Computed values

Calculations on the reaction H(g) → H(surface) on TaN(100) slab (cubic polymorph), initially bare, with H surface coverage of 1.3 atoms per square nanometre (0.77 nm² cell) with RPBE//r²SCAN+rVV10 (remark: not checked against measurements; the starting surface has a lower form) yield an average reaction energy from zero to this coverage of -2.54 eV.

With HSE06//r²SCAN+rVV10, we obtain for the reaction OH(surface) + 1/2 Cl2(g) → Cl(surface) + 1/2 O2(g) + 1/2 H2(g) on Si(111):OH (1 ML OH on the top Si atoms) after substitution of 0.9 OH nm⁻² by Cl (1.15 nm² cell) (remark: r2SCAN+rVV10 missed its lab check on metals) an average reaction energy from zero to this coverage of 1.46 eV.

Calculations on the reaction HF(g) → HF(surface, split or whole) on 7.5 HF/nm² adsorbed on hydroxylated monoclinic ZrO₂(001) with an initial bridging-OH coverage of 7.5 nm⁻² (1.07 nm² cell) with (RPA+rSE)@PBEsol//r²SCAN+rVV10 (remark: not checked against measurements; a rebuilt layer, which a real surface needn't reach; rSE may overbind here) yield an average reaction energy from zero to this coverage of -1.50 eV.

Calculations on the reaction 1/2 F2(g) → F(surface) on F-covered Ag(111) at a coverage of 13.9 F atoms/nm², starting from the clean surface (0.86 nm² cell) with rev-vdW-DF2//r²SCAN+rVV10 (remark: r2SCAN+rVV10 missed its lab check; a rebuilt layer, which a real surface needn't reach) yield an average reaction energy from zero to this coverage of -2.21 eV and an average reaction energy from 10.4 per nm² to this coverage of -2.03 eV.